DFT-r2SCAN predicts that orthorhombic Cu<sub>3</sub>Sn in Pmmn (Strukturbericht D0_a, b < c < a setting, stretched along [100] under uniaxial stress) has a ΔV/V<sub>0</sub> at 1% tensile strain of 0.4 %, a ΔV/V<sub>0</sub> at 2.5% tensile strain of 0.8 %, a ΔV/V<sub>0</sub> at 5% tensile strain of 1.6 %, a ΔV/V<sub>0</sub> at 7.5% tensile strain of 2.2 %, a ΔV/V<sub>0</sub> at 8.8% tensile strain of 2.6 % and a ΔV/V<sub>0</sub> at 10% tensile strain of 2.8 %.